At the r2SCAN+D3(BJ) level, neutral Se_Ge in ordered Sn0.5Ge0.5Se2 (P-3m1) (calculated in a cell of 24 atoms) (remark: doubtful: the average over energy may be far from the value at the Fermi level itself, and can even change the other way) shows a D(E) averaged from about 0.4 eV below to about 0.4 eV above E_F of 0.086 states/eV per atom.

According to r2SCAN+rVV10, the rhombohedral In2O3(0001) surface (thickness t = 7.4 Å) has a CBM depth below vacuum of 4.89 eV. Experiment gives In2O3 (Ia-3) an electron affinity of 4.5 eV.

According to HSEsol, N_O (site 2 of 4) in SrPbTi2O6 (Pmm2) (8.33% N-doped) has a calculated E_gap (HOMO-LUMO) of 1.242 eV, a net spin magnetic moment per cell of 1 μB and a largest local spin magnetic moment μ_spin of 0.504 μB.

According to PET-OMAD-S+D3(BJ) (machine-learned potential), ordered CdSe0.8Te0.2 (I-4m2) has a lowest zone-center optical phonon frequency (negative if imaginary) of 25.30 cm^-1.

According to PBE+rVV10L, Nb_Zr in WZrSeTe3 (P3m1) (1 in every 4 substituted) has a D(E) averaged from about 0.4 eV below to about 0.4 eV above E_F of 0.502 states/eV per atom.

According to LDA (VWN), MoFeGa2Ge2 (P-4m2) has a calculated band gap of 0.00 eV.

At the MACE-MPA-0 (machine-learned potential) level, Ga6P5As (C2) shows an arithmetic mean of the Voigt and Reuss shear moduli of 42.37 GPa and a Young's modulus E in the Hill approximation of 108.0 GPa.

According to rigid-ion Morse (force field), the ordered Ge0.5Sn0.5O2(010) surface (Cmmm) (thickness t = 9.8 Å) has a surface energy per unit area of 1.95 J/m^2.

At the PBE level, B substituting for C (site 2 of 2) in Si3C2 (R-3m) (1 in 16) shows an a-axis lattice constant of 3.198 Å, a length of lattice vector c of 41.02 Å, a mean dopant-site bond length (CN = 4) of 1.954 Å and a relative change in volume per atom of 1.584 %.

At the PBE level, TiVSi4 (Amm2) shows a volume of 13.7 Å³ per atom.

According to PBE, the ordered Si0.5Sn0.5(0001) surface (P-6m2) (hydrogen-terminated film, 7.0 Å thick) has a VBM depth below vacuum of 4.56 eV.

At the r²SCAN level, Al2AsN (Cm) shows a volume of 15.6 Å³ per atom.